First-principles data

formula  space group  theory  ΔHf [eV/atom]
SrLa4Al6O16  Pm  DFT-r2SCAN  -3.43
Co2Pt3O8  R-3m  r2SCAN+U  -0.81
HoAl3  P63/mmc, No. 194  DFT-r2SCAN  -0.46
Rb2GdScO4  P2/c, No. 13  DFT-r2SCAN  -2.88